DFT results

| formula | space group | case | theory | remark | result |
|---|---|---|---|---|---|
| tetragonal V2CN | P4/mmm, no. 123 | (110)-plane biaxial strain: -0.8% | PBEsol | - | density of states within about 0.2 eV of the Fermi level 0.649 states/eV per atom; mean Fermi velocity 4.594 10⁵ m/s |
| Hf2TiN3 | P-3m1 | - | r²SCAN | - | density of states within about 0.2 eV of the Fermi level 0.337 states/eV per atom |
| orthorhombic In2B3As5 | Fmm2, no. 42 | external pressure of 0.5 GPa | LDA | - | density of states within about 0.2 eV of the Fermi level 0.349 states/eV per atom |
| tetragonal CoCuMo2 | P4/mmm, no. 123 | at the lattice parameters of CoCuAl2 | LAK | - | density of states within about 0.2 eV of the Fermi level 0.751 states/eV per atom; mean Fermi velocity 4.225 10⁵ m/s; spin polarisation near the Fermi level -0.47 %; largest spin moment on one atom 1.822 μB |
| trigonal Ni2In3 | P-3m1, no. 164 | (11-20)-plane biaxial strain: +0.5% | optB86b-vdW | - | density of states within about 0.2 eV of the Fermi level 0.331 states/eV per atom |
| orthorhombic LaMnCo | Imma, no. 74 | - | LDA (VWN) | - | density of states within about 0.2 eV of the Fermi level 0.914 states/eV per atom; spin polarisation near the Fermi level -8.29 %; largest spin moment on one atom 2.649 μB |
| tetragonal Ge3C | P-4m2, no. 115 | - | RPBE | - | density of states within about 0.2 eV of the Fermi level 0.106 states/eV per atom |
| tetragonal HfWO4 | I-4m2, no. 119 | - | LDA | - | density of states within about 0.2 eV of the Fermi level 0.475 states/eV per atom |
| tetragonal AuTlSe2 | I-4m2, no. 119 | (001)-plane biaxial strain: +1% | PBEsol | - | density of states within about 0.2 eV of the Fermi level 0.720 states/eV per atom; mean Fermi velocity 4.241 10⁵ m/s; energy relative to the unstrained cell 0.113 meV/atom; mean in-plane stress, positive in tension 0.180 GPa |
| orthorhombic Al2Cu | Immm, no. 71 | - | PBE | - | density of states within about 0.2 eV of the Fermi level 0.345 states/eV per atom; mean Fermi velocity 10.82 10⁵ m/s; Drude plasma energy (mean over directions) 9.724 eV; resistivity times mean free path, ρλ (mean over directions) 6.693 10⁻¹⁶ Ω m² |
| monoclinic CdSbTe3 | C2/m, no. 12 | - | r2SCAN+rVV10 | doubtful | density of states within about 0.2 eV of the Fermi level 0.066 states/eV per atom |
| orthorhombic RuNbO4 | Cmmm, no. 65 | external pressure of 5 GPa | PBEsol | - | density of states within about 0.2 eV of the Fermi level 0.647 states/eV per atom; largest spin moment on one atom 0.000 μB |
| rhombohedral Zn2SbBr | R3m, no. 160 | - | PBE+D3(BJ) | - | density of states within about 0.2 eV of the Fermi level 0.138 states/eV per atom |
| Si5C3Ge2 | Cm | - | PBE+D3 | - | density of states within about 0.2 eV of the Fermi level 0.173 states/eV per atom |
| hexagonal BN | P-6m2, no. 187 | - | non-SCC DFTB (tight binding) | - | density of states within about 0.2 eV of the Fermi level 0.304 states/eV per atom; mean Fermi velocity 4.005 10⁵ m/s; energy relative to the wurtzite structure 2426 meV/atom |
| orthorhombic AuSbSSe | Amm2, no. 38 | external pressure of 0.5 GPa | PBEsol | - | density of states within about 0.2 eV of the Fermi level 0.240 states/eV per atom; mean Fermi velocity 8.128 10⁵ m/s |